| crystal | symmetry | functional | formation energy [eV atom⁻¹] |
|---|---|---|---|
| CaLa3Pd2Si2 | P1, #1 | SevenNet-l3i5 (machine-learned potential) | -0.76 |